First-principles data

compound; system; method; remark; result
aqueous equilibrium [AsO2(OH)2]⁻ + C2H5NO2 + H2O ⇌ [As(C2H4NO2)(OH)5]⁻; ligand, in any protonation state: glycinate; ωB97M-V/SMD//B3LYP-D4 with 12 explicit outer waters; not checked against measurements, and ωB97M-V/SMD's mean absolute error on binding constants is 1.8 log units; "log10 of the equilibrium constant at 25 °C -9.1; standard Gibbs energy of reaction at 25 °C 51.7 kJ/mol"
the aqueous equilibrium [SiO(OH)3]⁻ + H4SiO4 ⇌ [Si(H2SiO4)(OH)3]⁻ + H2O; ligand, in any protonation state: silicate; PBE0-D3(BJ)/SMD//B3LYP-D4 with 12 explicit outer waters; not checked against measurements, and ωB97M-V/SMD's mean absolute error on binding constants is 1.8 log units; log10 of the equilibrium constant at 25 °C 2.4
formation of [Sb(H3SiO4)(OH)2(H2O)] from [Sb(OH)3] and H4SiO4 in aqueous solution; ligand, in any protonation state: silicate; r²SCAN-D4/SMD//B3LYP-D4 with no outer waters; not checked against measurements, and ωB97M-V/SMD's mean absolute error on binding constants is 8.1 log units; log10 of the equilibrium constant at 25 °C -1.4
the aqueous equilibrium [Zr(OH)2(H2O)6]²⁺ + C6H8O7 ⇌ [Zr(C6H6O7)(H2O)5]²⁺ + 3 H2O; ligand, in any protonation state: citrate; r²SCAN-D4/SMD//B3LYP-D4 with 12 explicit outer waters; not checked against measurements, and ωB97M-V/SMD's mean absolute error on binding constants is 1.8 log units; log10 of the equilibrium constant at 25 °C 6.4
aqueous ligand substitution [CrO2(O2)(H2O)] + H2O2 → [CrO(O2)2(H2O)] + H2O; ligand, in any protonation state: peroxide; ωB97M-V/SMD//B3LYP-D4 with 12 explicit outer waters; not checked against measurements, and ωB97M-V/SMD's mean absolute error on binding constants is 1.8 log units; "log10 of the equilibrium constant at 25 °C 3.8; standard Gibbs energy of reaction at 25 °C -21.4 kJ/mol"
aqueous ligand substitution [Zr(OH)4(H2O)2] + C3H6O3 → [Zr(C3H4O3)(OH)2(H2O)3] + H2O; ligand, in any protonation state: L-lactate; ωB97M-V/SMD//B3LYP-D4 with 12 explicit outer waters plus a DLPNO-CCSD(T) correction found without them; not checked against measurements, and ωB97M-V/SMD's mean absolute error on binding constants is 1.8 log units; log10 of the equilibrium constant at 25 °C 10.7
aqueous complexation reaction [Hf(OH)6]²⁻ + C4H6O6 = [Hf(C4H3O6)(OH)3(H2O)]²⁻ + 2 H2O; ligand, in any protonation state: L-tartrate; PBE0-D3(BJ)/SMD//B3LYP-D4 with no outer waters; not checked against measurements, and ωB97M-V/SMD's mean absolute error on binding constants is 8.1 log units; log10 of the equilibrium constant at 25 °C 24.4
aqueous equilibrium [MoO3(OH)]⁻ + C6H6O2 ⇌ [MoO2(C6H4O2)(OH)(H2O)]⁻; ligand, in any protonation state: catecholate; ωB97M-V/C-PCM//B3LYP-D4 with no outer waters; not checked against measurements, and ωB97M-V/SMD's mean absolute error on binding constants is 8.1 log units; log10 of the equilibrium constant at 25 °C 2.1
the aqueous equilibrium [TaO(OH)4(H2O)]⁻ + C3H4O4 ⇌ [TaO(C3H2O4)(OH)2(H2O)]⁻ + 2 H2O; ligand, in any protonation state: malonate; r²SCAN-D4/SMD//B3LYP-D4 with 12 explicit outer waters; not checked against measurements, and ωB97M-V/SMD's mean absolute error on binding constants is 1.8 log units; log10 of the equilibrium constant at 25 °C 9.4
aqueous equilibrium [TaO(OH)3(H2O)2] + HSO3⁻ + H⁺ ⇌ [Ta(SO3)(OH)3(H2O)] + 2 H2O; ligand, in any protonation state: sulfite; r²SCAN-D4/SMD//B3LYP-D4 with 12 explicit outer waters; not checked against measurements, and ωB97M-V/SMD's mean absolute error on binding constants is 1.8 log units; log10 of the equilibrium constant at 25 °C 4.8
formation of [Sb(C2H3O2)(OH)2(H2O)] from [Sb(OH)3] and C2H4O2 in aqueous solution; ligand, in any protonation state: acetate; ωB97M-V/SMD//B3LYP-D4 with no outer waters; not checked against measurements, and ωB97M-V/SMD's mean absolute error on binding constants is 8.1 log units; "log10 of the equilibrium constant at 25 °C -1.7; standard Gibbs energy of reaction at 25 °C 9.5 kJ/mol"
aqueous complexation reaction [Ge(OH)6]²⁻ + C2H2O4 = [Ge(C2O4)(OH)4]²⁻ + 2 H2O; ligand, in any protonation state: oxalate; ωB97M-V/C-PCM//B3LYP-D4 with no outer waters; not checked against measurements, and ωB97M-V/SMD's mean absolute error on binding constants is 8.1 log units; log10 of the equilibrium constant at 25 °C 30.1